## Ag5FCl4 in #139, same cell size and shape as Ag5FBr4
DFT-PBEsol results
remark: doubtful
harmonic mean of the directional hole effective masses: 2.274 m0